First-principles data

* H/TaSi2(10-12) (adatom, Si-terminated surface, preadsorbed I at 6.5 nm⁻²), supercell area of 1.53 nm²: optB88-vdW//rev-vdW-DF2 (remark: the same calculation in rev-vdW-DF2 missed its lab check on clean surfaces; the surface itself rearranges; the search may have missed a lower arrangement of the layer) ΔEf (vs. H2(g)) -0.03 eV, weakening of adsorption relative to the clean surface (positive if weaker) 0.30 eV
* Sb solute at the bcc Mo Σ5 (001) twist grain boundary, Mo-site substitution at the loosest site, GB area per solute 0.99 nm²: r2SCAN (remark: this method missed its lab check) solute segregation energy, referenced to a substitutional site in bulk Mo (negative values favour segregation) -0.79 eV
* O vacancy with 2 of its neighboring O swapped for 2 N, near the a-HfO2/a-In3GaZn2O8 interface, 0.5 Å into the a-In3GaZn2O8 from interface 1: HSE06 (remark: one site in one model; one charge is only metastable; the glass itself may hold the carrier; involves a charge at which two N have bonded as N2 or its anion; the defect moves or rebonds away from this site; a nearby site is lower; a lower state of another sort isn't counted; this method missed its lab check) thermodynamic charge-state transition energy (+5/+4) measured from the valence band top of amorphous In3GaZn2O8 3.23 eV
* reaction HCOOH* → HCO* + OH* on Ir(111) precovered with 2.5 Me-amd per nm², 1.61 nm² cell, Me-amd: N,N'-dimethylacetamidinate: rev-vdW-DF2 (remark: this method missed its lab check on clean surfaces' barriers; it binds differently on the clean surface; the clean surface's cell may differ in width) transition-state destabilization relative to the clean surface, both energies referenced to the gas (positive = less stable) -0.09 eV